{"formula": "Zr2HfTiGe4Si4", "sg": "C2", "xc": "r²SCAN", "average nearest-neighbor distance around Ti (CN = 10) [angstrom]": 2.809, "average nearest-neighbor distance around Hf (CN = 10) [angstrom]": 2.859}
{"formula": "CdCl2-type nickelous iodide", "sg": "R-3m", "xc": "rev-vdW-DF2", "remark": "not the ground state", "V/N [Å³/atom]": 28.9}